DFT results

Formula & Symmetry & System & Functional & Remark & Result \\
\hline
bcc W & - & - & GGA-PBEsol & - & DOS within ~0.4 eV of E$_F$ 0.492 states/eV per atom \\
NbO & Pm-3m & - & PBEsol+SOC & - & DOS within ~0.4 eV of E$_F$ 0.414 states/eV per atom \\
cubic La$_4$Pt$_3$Au & Pm$\bar{3}$m, cubic & - & r²SCAN & - & DOS within ~0.4 eV of E$_F$ 0.502 states/eV per atom \\
tetragonal BaYCuNiO$_5$ & P4mm, tetragonal & neutral missing copper atom (v$_{\mathrm{Cu}}$), periodic cell with 36 atoms & GGA-PBEsol & - & DOS within ~0.4 eV of E$_F$ 0.384 states/eV per atom; spin polarization P close to the Fermi level 0.41 %; total spin moment per cell 0.148 μB; highest spin moment of any atom 0.173 μB \\
tetragonal Zr$_3$ZnIn$_2$ & P4/mmm, tetragonal & - & GGA-PBEsol & - & DOS within ~0.4 eV of E$_F$ 0.701 states/eV per atom \\
orthorhombic CaTi$_2$O$_4$ & Cmcm, orthorhombic & cadmium substitutional on titanium (Cd$_{\mathrm{Ti}}$), 1 out of 12 & TASK & - & DOS within ~0.4 eV of E$_F$ 0.357 states/eV per atom \\
tetragonal CaTa$_2$Ru$_3$ & P4/mmm, tetragonal & - & r²SCAN & - & DOS within ~0.4 eV of E$_F$ 0.496 states/eV per atom; G$_{VRH}$ 84.26 GPa; Hill-averaged Young's modulus 212.4 GPa; second-order elastic constant C$_{11}$ 329.6 GPa; second-order elastic constant C$_{12}$ 92.56 GPa; second-order elastic constant C$_{13}$ 75.31 GPa \\
monoclinic Sr$_2$Pt$_4$Si$_3$ & C2, monoclinic & - & HSE & doubtful: the cell's symmetry or starting geometry may have kept it from a lower structure & DOS within ~0.4 eV of E$_F$ 0.435 states/eV per atom \\
trigonal Zr$_3$IrRhNiAl$_3$ & P3, trigonal & - & TASK & - & DOS within ~0.4 eV of E$_F$ 0.447 states/eV per atom \\
orthorhombic FrGaP & Immm, orthorhombic & - & r2SCAN+D4+SOC & - & DOS within ~0.4 eV of E$_F$ 0.200 states/eV per atom \\
hexagonal BaCo$_2$Ga$_9$ & P6/mmm, hexagonal & neutral hydrogen in an interstitial position (H$_{\mathrm{i}}$), periodic cell with 24 atoms & GGA-PBEsol & - & DOS within ~0.4 eV of E$_F$ 0.229 states/eV per atom \\
tetragonal RhCu$_4$ & I4/m, tetragonal & - & AM05 & - & DOS within ~0.4 eV of E$_F$ 0.649 states/eV per atom \\
rhombohedral TaW$_2$Mo$_2$ & R$\bar{3}$m, rhombohedral & hafnium substitutional on tungsten (Hf$_{\mathrm{W}}$), 1 out of 14 & GGA-PBEsol & - & DOS within ~0.4 eV of E$_F$ 0.456 states/eV per atom \\
tetragonal ZrTaIr$_6$ & P4/mmm, tetragonal & neutral missing iridium atom (v$_{\mathrm{Ir}}$) (site 1 of 2), periodic cell with 32 atoms & GGA-PBEsol & - & DOS within ~0.4 eV of E$_F$ 0.644 states/eV per atom \\
orthorhombic Y$_6$Au$_5$Sn & Cmmm, orthorhombic & - & LDA & - & DOS within ~0.4 eV of E$_F$ 0.757 states/eV per atom \\
orthorhombic Mg$_4$La$_2$IrRh & Amm2, orthorhombic & lithium substitutional on magnesium (Li$_{\mathrm{Mg}}$) (next to 2 Ir, 5 La, 4 Mg and 1 Rh), 1 out of 12 & r²SCAN & - & DOS within ~0.4 eV of E$_F$ 0.621 states/eV per atom \\
tetragonal Y$_2$TiPd$_9$ & P4/mmm, tetragonal & neutral missing yttrium atom (v$_{\mathrm{Y}}$), periodic cell with 24 atoms & MS-PBEl & - & DOS within ~0.4 eV of E$_F$ 0.740 states/eV per atom \\
BaNi3Zn2 & P6/mmm & Ga substituting for Zn, 25% Ga & OFR2 & - & DOS within ~0.4 eV of E$_F$ 0.510 states/eV per atom \\
orthorhombic Co$_3$Pt$_2$Cu$_3$ & Pmmm, orthorhombic & lithium substitutional on copper (Li$_{\mathrm{Cu}}$) (next to 6 Co, 2 Cu and 4 Pt), 1 out of 12 & r²SCAN & - & DOS within ~0.4 eV of E$_F$ 0.497 states/eV per atom; spin polarization P close to the Fermi level -52.84 %; total spin moment per cell 26.87 μB; highest spin moment of any atom 2.134 μB \\
orthorhombic VW$_4$Si$_{10}$ & Fmmm, orthorhombic & - & r²SCAN & - & DOS within ~0.4 eV of E$_F$ 0.219 states/eV per atom \\
CuAl2-type Ta$_2$Ni & I4/mcm, tetragonal & aluminum substitutional on nickel (Al$_{\mathrm{Ni}}$), 1 out of 8 & HSE & - & DOS within ~0.4 eV of E$_F$ 0.668 states/eV per atom \\
rhombohedral Zn$_{13}$Al$_2$ & R$\bar{3}$m, rhombohedral & - & r2SCAN+D4 & - & DOS within ~0.4 eV of E$_F$ 0.279 states/eV per atom \\
hexagonal MgY$_2$N & P6$_3$/mmc, hexagonal & - & r2SCAN-L & - & DOS within ~0.4 eV of E$_F$ 0.855 states/eV per atom \\
hexagonal Ru$_7$Ni$_3$ & P$\bar{6}$m2, hexagonal & - & r²SCAN & - & DOS within ~0.4 eV of E$_F$ 1.026 states/eV per atom; spin polarization P close to the Fermi level -28.48 %; highest spin moment of any atom 0.811 μB \\